Calculated properties

When YZrIn in I4mm is calculated with r²SCAN, the electrical resistivity at 300 K is 45 μΩ-cm.
We ran r²SCAN on LuRhAu$_2$ in P4/mmm and found that its lowest optical-branch frequency at the BZ center (negative for an imaginary mode) is 94.18 cm-1.
We ran r2SCAN+D3(BJ) on W$_2$Re$_2$S$_7$Se in P3m1 (remark: without LO-TO splitting) and found that its highest-frequency Γ mode without LO–TO splitting is 435 cm-1.
We ran PET-OMat-S (machine-learned potential) on ZrNb4VN6 in R3 and found that its cell volume per atom is 11 A^3/atom.